| Formula | Space group | System | Functional | Remark | Result |
|---|---|---|---|---|---|
| BeZn3Se4 | P-43m, no. 215 | sulfur at the selenium position, 1 in 16 | PET-OMat-S (machine-learned potential) | - | substitutional energy -0.2 eV |
| ordered HgSe0.2Te0.8 | I-4, no. 82 | - | GGA-PBEsol | - | average volume per atom 34 Å³/atom |
| YGaI2Cl2 | P-1, no. 2 | - | BEEF-vdW | - | mixing energy relative to YGaI4 and YGaCl4 in the C2/m structure 7.925 meV per atom |
| Ta2CrRu | Fm-3m, no. 225 | neutral ruthenium-on-tantalum antisite defect, 32-atom cell | HSE | - | electronic density of states near the Fermi level (within about 0.4 eV) 0.242 states/eV per atom |
| MnFe2Co2 | Fmmm | - | MACE-MPA-0 (machine-learned potential) | - | average volume per atom 11 Å³/atom |
| Ba2Zr6O13 | C2/m, no. 12 | neutral barium monovacancy, 42-atom cell, from the pure elements | vdW-DF2 | doubtful: it includes the strain energy of another functional's geometry | formation energy E_f 2.0 eV |
| Mg4Sc5Au | P4/mmm | Ag substituting for Mg (8-fold site), 1 in 16 | WC | - | electronic density of states near the Fermi level (within about 0.4 eV) 1.070 states/eV per atom |
| orthorhombic perovskite NaCoF3 (100) surface | - | 8.4 Å film | HSEsol | not the ground state | IP 7.0 eV |